{"formula": "NbO2I", "case": "sheet", "xc": "r2SCAN", "EA [eV]": 4.73}
{"formula": "ordered CaNbSn₀.₅Ge₀.₅", "sg": "Cmcm, No. 63", "xc": "r2SCAN", "atomic volume [Å3/atom]": 23.5}
{"formula": "Ca₆NiSb₂", "sg": "P6̄2m, No. 189", "xc": "SOGGA", "electronic DOS in a window of about ±0.4 eV centered on the Fermi energy [states/eV per atom]": 0.610}
{"formula": "Ge₃P₄", "sg": "P4̄3m, No. 215", "case": "B dopant on a Ge site, 1-in-24 replacement", "xc": "HSE06", "remark": "doubtful: it includes the strain energy of another functional's geometry", "ΔE_sub [eV]": 1.09}
{"formula": "InNbO₄ (indium niobate)", "sg": "P2/c, No. 13", "case": "Ge dopant on a Nb site, 1-in-4 replacement", "xc": "r²SCAN+D3(BJ)-ATM", "ΔE_sub [eV]": 6.59}
{"formula": "Mn (manganese metal)", "sg": "Fm3̄m, No. 225", "case": "substitutional Zn impurity, 1-in-27 replacement", "xc": "HSE06", "ΔE_sub [eV]": 0.37}
{"formula": "stannite Cu₂HgGeS₄", "sg": "I4̄2m, No. 121", "case": "Co dopant on a Hg site, 1-in-4 replacement", "xc": "r2SCAN", "lattice parameter along the a axis [Å]": 5.435, "unit-cell parameter c [Å]": 10.54, "doped-site bond distance d_avg, averaged over the 4 nearest neighbours [Å]": 2.344, "change in cell volume per atom [%]": -2.241}
{"formula": "ZrCoNiZn", "sg": "F-43m", "case": "neutral Ni-on-Co antisite, 32-atom cell, from the pure elements", "xc": "MACE-MPA-0 (machine-learned potential)", "formation enthalpy [eV]": -0.30}
{"formula": "(112̄0) CaZrP₂ surface", "sg": "R3m, No. 160", "case": "thickness t = 5.7 Å", "xc": "HSE06", "IP [eV]": 4.15}
{"formula": "Y₃CuSnSeS₆", "sg": "P1, No. 1", "case": "dopants on nearby sites", "xc": "HSE06", "shortest Se–Se distance [Å]": 3.503}
{"formula": "Ta6WC7", "sg": "C2/m", "xc": "HSE03", "electronic DOS in a window of about ±0.4 eV centered on the Fermi energy [states/eV per atom]": 0.305}
{"formula": "TiMo₃Se₈", "sg": "P6̄m2, No. 187", "case": "neutral interstitial Ti, 36 atoms per supercell", "xc": "r²SCAN+D3(BJ)", "remark": "doubtful: the cells may differ in a second way, such as a distortion that only some of them made, so their differences needn't come from the stated change", "largest displacement of a host atom [Å]": 1.462}
{"formula": "(010) Pt₃Ni₄ surface", "sg": "Immm, No. 71", "case": "thickness t = 7.1 Å", "xc": "PBEsol", "work function φ [eV]": 5.24}
{"formula": "Ba₃Pt₄Zn₇", "sg": "P1̄, No. 2", "case": "neutral antisite Zn on the Pt sublattice (7-fold site), relative to the pure elements, supercell of 28 atoms", "xc": "BEEF-vdW", "remark": "doubtful: it includes the strain energy of another functional's geometry", "formation enthalpy [eV]": 1.44}
{"formula": "NbRhCuIn", "sg": "F4̄3m, No. 216", "case": "Hf dopant on a Nb site, 1-in-8 replacement", "xc": "vdW-DF2", "remark": "doubtful: it includes the strain energy of another functional's geometry", "ΔE_sub [eV]": -0.89}
{"formula": "PtNi₂", "case": "slab cut parallel to the (001) plane, thickness ≈ 11 Å, Cu substituted for the outermost Ni", "xc": "PBEsol", "work function φ [eV]": 5.31}